Computed values

## LiLaRu2O6 (space group P4/mmm)
hybrid DFT (HSE06) results
computed E_g: 0.00 eV